First-principles data

[r²SCAN] Zr2CaO5 [Cmcm]: formation energy = -3.63 eV per atom
[the study of a defect (r2SCAN, along one configuration coordinate)] GaCdON [Pca21], Na_Cd defect: defect emission linewidth (FWHM) at T = 300 K = 0.44 eV, Huang–Rhys parameter S of the defect center = 10.1
[r2SCAN, against HSE06's band edges] Ta3O6N [Cm], Tc_Ta defect: donor level below the CBM = 1.75 eV, acceptor energy level EA measured from the top of the valence band = 1.73 eV
[r²SCAN] Ir3Fe [I4/mmm]: magnetization M = 1.13 μB/atom